chalcopyrite CuBS2, +1% strain along the [110] axis, no transverse cell relaxation by PBEsol => energy relative to the unstrained cell 1.030 meV/atom, uniaxial stress, positive in tension 2.373 GPa